Computed values

Calculations on an isolated neutral K–Sc atom pair (lowest electronic state found, relative to the separate atoms) with scalar-relativistic Hartree-Fock (remark: not checked against measurements) yield a pair interaction energy at an interatomic distance of 1.1 Å of 68.54 eV, a pair interaction energy at an interatomic distance of 1.2 Å of 49.13 eV, a pair interaction energy at an interatomic distance of 1.3 Å of 35.83 eV, a pair interaction energy at an interatomic distance of 1.4 Å of 26.24 eV, a pair interaction energy at an interatomic distance of 1.5 Å of 19.30 eV and a pair interaction energy at an interatomic distance of 1.6 Å of 14.24 eV.
With scalar-relativistic MP2, we obtain for an isolated neutral Ge–Kr atom pair (lowest electronic state found, relative to the separate atoms) (remark: not checked against measurements) a pair interaction energy at an interatomic distance of 2.4 Å of 0.573 eV, a pair interaction energy at an interatomic distance of 2.6 Å of 0.195 eV and a pair interaction energy at an interatomic distance of 2.8 Å of 0.025 eV.
With scalar-relativistic r²SCAN, we obtain for an isolated neutral Ne–V atom pair (lowest electronic state found, relative to the separate atoms) (remark: not checked against measurements; r2SCAN's free V atom has a configuration that isn't the lowest in CCSD(T)) a pair interaction energy at an interatomic distance of 2.2 Å of 0.186 eV, a pair interaction energy at an interatomic distance of 2.4 Å of 0.089 eV and a pair interaction energy at an interatomic distance of 2.6 Å of 0.045 eV.
With scalar-relativistic Hartree-Fock, we obtain for an isolated neutral Ne–Br atom pair (lowest electronic state found, relative to the separate atoms) (remark: not checked against measurements) a pair interaction energy at an interatomic distance of 1 Å of 56.84 eV, a pair interaction energy at an interatomic distance of 1.1 Å of 37.04 eV, a pair interaction energy at an interatomic distance of 1.2 Å of 25.19 eV, a pair interaction energy at an interatomic distance of 1.3 Å of 17.73 eV, a pair interaction energy at an interatomic distance of 1.4 Å of 12.71 eV and a pair interaction energy at an interatomic distance of 1.5 Å of 9.152 eV.
Calculations on an isolated neutral H–Hf atom pair (lowest electronic state found, relative to the separate atoms) with scalar-relativistic Hartree-Fock (remark: not checked against measurements) yield a pair interaction energy at an interatomic distance of 0.07 Å of 7911.7 eV, a pair interaction energy at an interatomic distance of 0.1 Å of 4512.8 eV, a pair interaction energy at an interatomic distance of 0.125 Å of 3097.7 eV, a pair interaction energy at an interatomic distance of 0.15 Å of 2228.4 eV, a pair interaction energy at an interatomic distance of 0.2 Å of 1245.9 eV and a pair interaction energy at an interatomic distance of 0.25 Å of 752.8 eV.
Calculations on an isolated neutral H–Ba atom pair (lowest electronic state found, relative to the separate atoms) with scalar-relativistic r²SCAN (remark: not checked against measurements) yield a pair interaction energy at an interatomic distance of 0.25 Å of 744.6 eV, a pair interaction energy at an interatomic distance of 0.3 Å of 501.5 eV, a pair interaction energy at an interatomic distance of 0.35 Å of 351.7 eV, a pair interaction energy at an interatomic distance of 0.4 Å of 256.5 eV, a pair interaction energy at an interatomic distance of 0.45 Å of 193.2 eV and a pair interaction energy at an interatomic distance of 0.5 Å of 149.2 eV.
With scalar-relativistic Hartree-Fock, we obtain for an isolated neutral Al–Cr atom pair (lowest electronic state found, relative to the separate atoms) (remark: not checked against measurements) a pair interaction energy at an interatomic distance of 0.15 Å of 10740.0 eV, a pair interaction energy at an interatomic distance of 0.2 Å of 6132.9 eV, a pair interaction energy at an interatomic distance of 0.25 Å of 3883.9 eV, a pair interaction energy at an interatomic distance of 0.3 Å of 2648.0 eV, a pair interaction energy at an interatomic distance of 0.35 Å of 1798.0 eV and a pair interaction energy at an interatomic distance of 0.4 Å of 1251.0 eV.
Calculations on an isolated neutral I–Pt atom pair (lowest electronic state found, relative to the separate atoms) with scalar-relativistic PBE0 (remark: not checked against measurements; lacks spin-orbit coupling, which matters here) yield a pair interaction energy at an interatomic distance of 2 Å of -0.270 eV and a pair interaction energy at an interatomic distance of 2.2 Å of -2.403 eV.
With scalar-relativistic r²SCAN, we obtain for an isolated neutral Ne–Cd atom pair (lowest electronic state found, relative to the separate atoms) (remark: not checked against measurements) a pair interaction energy at an interatomic distance of 1.8 Å of 2.924 eV, a pair interaction energy at an interatomic distance of 2 Å of 1.419 eV, a pair interaction energy at an interatomic distance of 2.2 Å of 0.716 eV, a pair interaction energy at an interatomic distance of 2.4 Å of 0.369 eV, a pair interaction energy at an interatomic distance of 2.6 Å of 0.189 eV and a pair interaction energy at an interatomic distance of 2.8 Å of 0.094 eV.
Calculations on an isolated neutral Be–Al atom pair (lowest electronic state found, relative to the separate atoms) with scalar-relativistic r²SCAN (remark: not checked against measurements) yield a pair interaction energy at an interatomic distance of 0.05 Å of 10731.6 eV, a pair interaction energy at an interatomic distance of 0.07 Å of 6873.9 eV, a pair interaction energy at an interatomic distance of 0.1 Å of 4113.2 eV, a pair interaction energy at an interatomic distance of 0.125 Å of 2895.8 eV, a pair interaction energy at an interatomic distance of 0.15 Å of 2134.0 eV and a pair interaction energy at an interatomic distance of 0.2 Å of 1283.4 eV.
Calculations on an isolated neutral Cl–Sb atom pair (lowest electronic state found, relative to the separate atoms) with scalar-relativistic LDA (remark: not checked against measurements) yield a pair interaction energy at an interatomic distance of 2 Å of -2.811 eV and a pair interaction energy at an interatomic distance of 2.2 Å of -3.907 eV.
Calculations on an isolated neutral Zn–Cs atom pair (lowest electronic state found, relative to the separate atoms) with scalar-relativistic PBE0 (remark: not checked against measurements) yield a pair interaction energy at an interatomic distance of 3.5 Å of 0.024 eV and a pair interaction energy at an interatomic distance of 3.75 Å of -0.047 eV.